Computed values

zirconium carbide (Zr5C) (space group R-3m, rhombohedral) by DFT (r2SCAN) -> density of states within about 0.2 eV of the Fermi energy 1.023 states/eV per atom, shear modulus (VRH average) 42.36 GPa, E_Hill 111.7 GPa, elastic constant C11 205.9 GPa, elastic constant C12 69.01 GPa, elastic constant C13 48.77 GPa
hcp Co (space group P63/mmc, hexagonal), -1% [1-100] uniaxial strain by DFT (r2SCAN) -> magnetic moment 1.73 μ_B/atom [measured: unstrained Co (hcp, P63/mmc): saturation moment per atom = 1.7 μB]
scandium magnesium oxide (Sc3MgO) (space group Pm-3m, cubic) by DFT (LDA) -> density of states within about 0.2 eV of the Fermi energy 0.615 states/eV per atom
magnesium copper oxide (MgCuO2) (space group Cmme, orthorhombic) by hybrid DFT (HSE06) -> formation enthalpy -1.56 eV/atom